Simulation summary

- brucite MgH₂O₂, sheet, 3 layers thick: DFT-LDA (remark: doubtful) conduction-band effective mass 0.46 m₀
- Sn₂Pt₂S₇Se (space group Cm, no. 8): optB88-vdW conduction-band effective mass 0.52 m₀
- In₃AlGa₂N₆ (space group P31m, no. 157): rSCAN conduction-band effective mass 0.13 m₀
- GaAl₃As₄ (space group Cc, no. 9): r2SCAN meta-GGA (remark: doubtful) conduction-band effective mass 0.35 m₀
- SnSiGe₂O₈ (space group C2, no. 5): DFT (PBEsol) conduction-band effective mass 0.53 m₀
- Ge₂SSe (space group P2₁/m, no. 11): rev-vdW-DF2 conduction-band effective mass 0.26 m₀
- NaLiIn2Te4 (space group I422): DFT (PBEsol) conduction-band effective mass 0.20 m₀
- ScIn₂AlO₆ (space group R3, no. 146): DFT (PBEsol) conduction-band effective mass 0.32 m₀